Mn$_{2}$Ge$_{3}$O$_{8}$ (R-3m), element: Ge
functional: harmonic phonons (r2SCAN+U+rVV10, with PBEsol+U's Born charges)
softest zone-centre optic mode frequency (r²SCAN+U, negative when imaginary): 148 cm-1
r2SCAN+U maximum zone-center phonon frequency without the nonanalytic correction: 715 cm-1
r2SCAN+U frequency of the lowest cell-doubling zone-boundary phonon (imaginary modes listed as negative): 61 cm-1
lowest phonon frequency ω$_{min}$ in r2SCAN+U (negative if imaginary, otherwise set to 0): 0 cm-1
upper limit of the r²SCAN+U phonon spectrum: 755 cm-1
average vibrational frequency from r2SCAN with a Hubbard U correction: 401 cm-1

CrLi$_{2}$O$_{3}$ (Immm)
functional: r2SCAN+U, harmonic
softest zone-centre optic mode frequency (r²SCAN+U, negative when imaginary): 234 cm-1
r2SCAN+U maximum zone-center phonon frequency without the nonanalytic correction: 628 cm-1
r2SCAN+U frequency of the lowest cell-doubling zone-boundary phonon (imaginary modes listed as negative): 100 cm-1
lowest phonon frequency ω$_{min}$ in r2SCAN+U (negative if imaginary, otherwise set to 0): 0 cm-1
upper limit of the r²SCAN+U phonon spectrum: 684 cm-1
average vibrational frequency from r2SCAN with a Hubbard U correction: 396 cm-1

KMnO2 (#51)
functional: harmonic phonons (r2SCAN+U+rVV10, with PBEsol+U's Born charges)
softest zone-centre optic mode frequency (r²SCAN+U, negative when imaginary): -63 cm-1
r2SCAN+U maximum zone-center phonon frequency without the nonanalytic correction: 620 cm-1
r2SCAN+U frequency of the lowest cell-doubling zone-boundary phonon (imaginary modes listed as negative): -49 cm-1
lowest phonon frequency ω$_{min}$ in r2SCAN+U (negative if imaginary, otherwise set to 0): -63 cm-1
upper limit of the r²SCAN+U phonon spectrum: 677 cm-1

CrBO$_{3}$ (R-3c)
functional: harmonic phonons (r2SCAN+U, with PBE+U's Born charges)
softest zone-centre optic mode frequency (r²SCAN+U, negative when imaginary): 274 cm-1
r2SCAN+U maximum zone-center phonon frequency without the nonanalytic correction: 1263 cm-1
r2SCAN+U frequency of the lowest cell-doubling zone-boundary phonon (imaginary modes listed as negative): 179 cm-1
lowest phonon frequency ω$_{min}$ in r2SCAN+U (negative if imaginary, otherwise set to 0): 0 cm-1
upper limit of the r²SCAN+U phonon spectrum: 1363 cm-1
average vibrational frequency from r2SCAN with a Hubbard U correction: 578 cm-1

VNaF$_{6}$ (Fm-3m)
functional: r2SCAN+U, harmonic
softest zone-centre optic mode frequency (r²SCAN+U, negative when imaginary): -24 cm-1
r2SCAN+U maximum zone-center phonon frequency without the nonanalytic correction: 688 cm-1
r2SCAN+U frequency of the lowest cell-doubling zone-boundary phonon (imaginary modes listed as negative): -24 cm-1
lowest phonon frequency ω$_{min}$ in r2SCAN+U (negative if imaginary, otherwise set to 0): -24 cm-1
upper limit of the r²SCAN+U phonon spectrum: 765 cm-1

tetragonal Mn$_{2}$MgO$_{4}$, element: Mn
functional: harmonic phonons (r2SCAN+U, with PBE+U's Born charges)
softest zone-centre optic mode frequency (r²SCAN+U, negative when imaginary): 134 cm-1
r2SCAN+U maximum zone-center phonon frequency without the nonanalytic correction: 673 cm-1
r2SCAN+U frequency of the lowest cell-doubling zone-boundary phonon (imaginary modes listed as negative): 93 cm-1
lowest phonon frequency ω$_{min}$ in r2SCAN+U (negative if imaginary, otherwise set to 0): 0 cm-1
upper limit of the r²SCAN+U phonon spectrum: 723 cm-1
average vibrational frequency from r2SCAN with a Hubbard U correction: 385 cm-1

VZrF$_{6}$ (Fm-3m)
functional: harmonic phonons (r2SCAN+U, with PBEsol+U's Born charges)
softest zone-centre optic mode frequency (r²SCAN+U, negative when imaginary): 4 cm-1
r2SCAN+U maximum zone-center phonon frequency without the nonanalytic correction: 632 cm-1
r2SCAN+U frequency of the lowest cell-doubling zone-boundary phonon (imaginary modes listed as negative): 8 cm-1
lowest phonon frequency ω$_{min}$ in r2SCAN+U (negative if imaginary, otherwise set to 0): 0 cm-1
upper limit of the r²SCAN+U phonon spectrum: 639 cm-1
average vibrational frequency from r2SCAN with a Hubbard U correction: 274 cm-1

WHfRa$_{2}$O$_{6}$ (I4/mmm)
functional: harmonic phonons (r2SCAN+U, with PBEsol+U's Born charges)
softest zone-centre optic mode frequency (r²SCAN+U, negative when imaginary): 96 cm-1
r2SCAN+U maximum zone-center phonon frequency without the nonanalytic correction: 771 cm-1
r2SCAN+U frequency of the lowest cell-doubling zone-boundary phonon (imaginary modes listed as negative): 64 cm-1
lowest phonon frequency ω$_{min}$ in r2SCAN+U (negative if imaginary, otherwise set to 0): 0 cm-1
upper limit of the r²SCAN+U phonon spectrum: 771 cm-1
average vibrational frequency from r2SCAN with a Hubbard U correction: 285 cm-1

Ni$_{2}$RbCsF$_{6}$ (Fm-3m), element: Ni
functional: harmonic phonons (r2SCAN+U, with PBE+U's Born charges)
softest zone-centre optic mode frequency (r²SCAN+U, negative when imaginary): 100 cm-1
r2SCAN+U maximum zone-center phonon frequency without the nonanalytic correction: 459 cm-1
r2SCAN+U frequency of the lowest cell-doubling zone-boundary phonon (imaginary modes listed as negative): 79 cm-1
lowest phonon frequency ω$_{min}$ in r2SCAN+U (negative if imaginary, otherwise set to 0): 0 cm-1
upper limit of the r²SCAN+U phonon spectrum: 459 cm-1
average vibrational frequency from r2SCAN with a Hubbard U correction: 219 cm-1

rutile TiO2 (P42/mnm)
functional: r2SCAN+U, harmonic
softest zone-centre optic mode frequency (r²SCAN+U, negative when imaginary): 109 cm-1
r2SCAN+U maximum zone-center phonon frequency without the nonanalytic correction: 811 cm-1
r2SCAN+U frequency of the lowest cell-doubling zone-boundary phonon (imaginary modes listed as negative): 76 cm-1
lowest phonon frequency ω$_{min}$ in r2SCAN+U (negative if imaginary, otherwise set to 0): 0 cm-1
upper limit of the r²SCAN+U phonon spectrum: 821 cm-1
average vibrational frequency from r2SCAN with a Hubbard U correction: 381 cm-1
expt.: highest zone-centre phonon 826 cm⁻¹ (rutile, B2g, highest Raman-active mode)